Formula & Symmetry & System & Functional & Remark & Result \\
\hline
Pb8S4TeSe3 & - & 2D slab & HSE06@PBE & - & calculated energy gap 1.9 eV \\
rhombohedral CaPdZnGa & R3m, no. 160 & (11-20) slab, 6.5 Å thick film & mBEEF & doubtful: it includes the strain energy of another functional's geometry & surface energy per unit area 1.0 J/m2 \\
cubic WMn2 & Fd-3m, no. 227 & Fe_Mn, 1 in every 16 substituted & r²SCAN+rVV10 & - & energy of substitution 0.3 eV \\
orthorhombic Pb3CdSSe3 & Imm2, no. 44 & 2D slab, number of layers: 2 & hybrid DFT (HSE06) & - & calculated direct band gap 1.576 eV; harmonic mean of the directional hole effective masses 0.212 mₑ \\
cubic Ce4S5O3 & P-43m, no. 215 & - & DFT (r2SCAN) & doubtful & average electron effective mass 3.54 mₑ \\
Al5Si & P31m & - & BEEF-vdW & - & near-Fermi-level density of states (DOS, window half-width ≈ 0.4 eV) 0.431 states/eV per atom \\
tetragonal WMo3Ge5Si3 & P4mm, no. 99 & neutral Ge_Si (next to 1 Ge, 1 Mo, 4 Si and 4 W), vs. pure elements, 48 atoms/cell & DFT (PBEsol) & - & E_f 0.7 eV \\
In3AlP2Sb2 & Cmm2 & As substituting for Sb, 1 in 8 & hybrid DFT (HSE06) & - & calculated widest gap in the density of states around E_F 0.758 eV; calculated HOMO-LUMO gap 0.758 eV \\
Si5C3 & P3m1 & - & DFT (r2SCAN) & - & near-Fermi-level density of states (DOS, window half-width ≈ 0.4 eV) 0.188 states/eV per atom \\
triclinic Cu3As2O8 & P-1, no. 2 & Si_As, 1 in every 4 substituted & DFT (r2SCAN) & not the ground state & highest spin moment of any atom 0.717 μB \\
orthorhombic Cs2LiAgBrCl3 & Pmm2, no. 25 & - & DFT (PBEsol) & - & atomic volume 30 A^3/atom \\
trigonal HfCo3Al2 & P-3m1, no. 164 & neutral Va_Hf, vs. pure elements, 36 atoms/cell & DFT (PBEsol) & - & E_f 3.5 eV \\